First-principles data

a single Zr adatom at a B step (with a triangular microfacet) of Au(111)
functional: PBEsol
remark: the same calculation in r2SCAN+rVV10 missed its lab check on barriers
activation energy for adatom hopping on the upper terrace: 0.110 eV